Simulation summary

1. CrMnOF5 (space group P1, no. 1): r2SCAN+rVV10 maximum magnetic moment on an individual atom 3.25 μ_B, saturation magnetic polarisation Js 0.00 T, lowest energy among non-FM spin configurations, referenced to FM -4 meV per magnetic atom
2. Mn5TeO8 (space group R-3m, no. 166): r2SCAN+U maximum magnetic moment on an individual atom 4.10 μ_B, saturation magnetic polarisation Js 0.33 T, lowest energy among non-FM spin configurations, referenced to FM -46 meV per magnetic atom
3. MnFe3B (space group Cmcm): r²SCAN maximum magnetic moment on an individual atom 2.82 μ_B, saturation magnetic polarisation Js 2.21 T, magnitude of the spin polarization at the Fermi level 35 %, lowest energy among non-FM spin configurations, referenced to FM 6 meV per magnetic atom
4. LaCoNiP2 (space group I-4m2): r²SCAN maximum magnetic moment on an individual atom 1.20 μ_B, saturation magnetic polarisation Js 0.25 T, magnitude of the spin polarization at the Fermi level 6 %, lowest energy among non-FM spin configurations, referenced to FM 6 meV per magnetic atom
5. VN2 (space group I4/mcm): r²SCAN maximum magnetic moment on an individual atom 0.52 μ_B, saturation magnetic polarisation Js 0.00 T, magnitude of the spin polarization at the Fermi level 0.0 %, lowest energy among non-FM spin configurations, referenced to FM -29 meV per magnetic atom
6. Al2Gd3CN3 (space group R3m, no. 160): r²SCAN maximum magnetic moment on an individual atom 6.98 μ_B, saturation magnetic polarisation Js 0.00 T, magnitude of the spin polarization at the Fermi level 0.0 %, lowest energy among non-FM spin configurations, referenced to FM -14 meV per magnetic atom
7. CrFeAg2O4 (space group P2/m, no. 10): r²SCAN maximum magnetic moment on an individual atom 3.90 μ_B, saturation magnetic polarisation Js 0.24 T, lowest energy among non-FM spin configurations, referenced to FM -38 meV per magnetic atom
8. MnKSbF6 (space group C2/m, no. 12): r2SCAN+rVV10 (remark: the magnetic order is undecided) maximum magnetic moment on an individual atom 4.20 μ_B, saturation magnetic polarisation Js 0.36 T, lowest energy among non-FM spin configurations, referenced to FM 0.0 meV per magnetic atom
9. NiCoTi2 (space group Fm-3m, no. 225): r²SCAN maximum magnetic moment on an individual atom 1.44 μ_B, saturation magnetic polarisation Js 0.05 T, magnitude of the spin polarization at the Fermi level 3 %, lowest energy among non-FM spin configurations, referenced to FM 56.1 meV per magnetic atom
10. GaAuCd2O4 (space group P-3m1, no. 164): GGA-PBE maximum magnetic moment on an individual atom 0.09 μ_B, saturation magnetic polarisation Js 0.02 T, magnitude of the spin polarization at the Fermi level 25 %
11. RbFeO5S (space group P21, no. 4): r²SCAN maximum magnetic moment on an individual atom 3.50 μ_B, saturation magnetic polarisation Js 0.00 T, lowest energy among non-FM spin configurations, referenced to FM -356 meV per magnetic atom
12. Ni3Li2Te2O12 (space group R-3, no. 148): r²SCAN maximum magnetic moment on an individual atom 1.64 μ_B, saturation magnetic polarisation Js 0.00 T, lowest energy among non-FM spin configurations, referenced to FM -4 meV per magnetic atom